Computed values

Task: estimate the r2SCAN on HSE06 geometries result for a substitutional antimony impurity at the gallium site (Sb_Ga) in zinc-blende gallium phosphide (charge -1, spin 1/2, about C3v symmetry, nucleus: Sb with 3 P at 2.59 Å, part of the defect and with the most spin) (remark: the isotropic part lacks core polarization; in a test radical the isotropic part was over 25% off the all-electron value).
Answer: A_iso(¹²¹Sb) 2336 MHz and b(¹²¹Sb) (hyperfine convention A∥ = a + 2b) 251 MHz

Task: estimate the HSE06 result for a complex of a substitutional antimony dopant and a substitutional tellurium dopant (Sb_Si–Te_Si) in diamond cubic silicon (charge 0, spin 1/2, about C3v symmetry, nucleus: Sb with 3 Si at 2.54 Å and 1 Te at 3.25 Å, part of the defect, 4.05 Å from the atom with the most spin) (remark: the cell is far too small for this state; rough, as it's sensitive to the k-mesh; the isotropic part lacks core polarization).
Answer: A_iso(¹²¹Sb) -14.6 MHz and b(¹²¹Sb) (hyperfine convention A∥ = a + 2b) 1.83 MHz